We ran PBEsol on La3NbO7 (lanthanum niobium oxide) (#63) (remark: without LO-TO splitting) and found that its top optical phonon is 807 cm⁻¹.
We ran PET-OMat-S (machine-learned potential) on intermetallic Au4Pt3 (#44) (remark: without LO-TO splitting) and found that its top optical phonon is 154 cm⁻¹.
When intermetallic TaFe4Cd (#216) is calculated with MACE-MPA-0 (machine-learned potential) (remark: without LO-TO splitting), the top optical phonon is 262 cm⁻¹.
When In4Al2Sb3As3 (#156) is calculated with PET-MAD-S 1.6 (machine-learned potential) (remark: without LO-TO splitting), the top optical phonon is 359 cm⁻¹.
We ran SevenNet-l3i5 (machine-learned potential) on PdPtSi2 (palladium platinum silicide) (#26) (remark: without LO-TO splitting) and found that its top optical phonon is 361 cm⁻¹.
When Ni6HfGe4 (P-6m2) is calculated with PBEsol (remark: without LO-TO splitting), the top optical phonon is 315 cm⁻¹.
We ran PBEsol on MgIrRuFeC (Pmmm) (remark: not the ground state; without LO-TO splitting) and found that its top optical phonon is 613 cm⁻¹.
When intermetallic CoNi12Li3 (#123) is calculated with PBEsol (remark: without LO-TO splitting), the top optical phonon is 494 cm⁻¹.
We ran SevenNet-0 (machine-learned potential) on intermetallic Ti5ZnGa2 (#139) (remark: without LO-TO splitting) and found that its top optical phonon is 219 cm⁻¹.
When Pb3HgS4 (lead mercury sulfide) (#25) is calculated with PET-OMat-S (machine-learned potential) (remark: without LO-TO splitting), the top optical phonon is 241 cm⁻¹.
When CsSe3Cl (#160) is calculated with PBEsol (remark: without LO-TO splitting), the top optical phonon is 297 cm⁻¹.
When intermetallic Ta3Pt2Ni (#11) is calculated with PBEsol (remark: without LO-TO splitting), the top optical phonon is 243 cm⁻¹.
When Pd3Ni3GeSi5 (#99) is calculated with HSE06 (remark: without LO-TO splitting), the top optical phonon is 412 cm⁻¹.
We ran Stillinger-Weber (force field) on Hg5CdS3Se3 (#156) (remark: without LO-TO splitting) and found that its top optical phonon is 345 cm⁻¹.
We ran EAM (force field) on Co3Cu7 (C2/m) (remark: without LO-TO splitting) and found that its top optical phonon is 292 cm⁻¹.
We ran SevenNet-l3i5 (machine-learned potential) on intermetallic Ni4Ag (#87) (remark: without LO-TO splitting) and found that its top optical phonon is 245 cm⁻¹.